Calculated properties

vacancy-ordered double perovskite Cs2TeBr6 (space group Fm-3m) by r2SCAN+rVV10 → principal EFG component Vzz at the Cs site 0.00 ×10²¹ V/m², principal EFG component Vzz at the Te site 0.00 ×10²¹ V/m², principal EFG component Vzz at the Br site 36.8 ×10²¹ V/m², ηQ(Br) 0.00, absolute value of the nuclear quadrupole coupling constant of bromine 275 MHz, highest zero-field quadrupole resonance frequency of the Br nuclei 137 MHz
Cr3InZn2S8 (space group R-3m) by r2SCAN meta-GGA → rigidity modulus 43.3 GPa, modulus of elasticity in tension 112 GPa, Poisson coefficient 0.29, density 4.16 g/cc, inverse volume compressibility 89.4 GPa, AU 0.31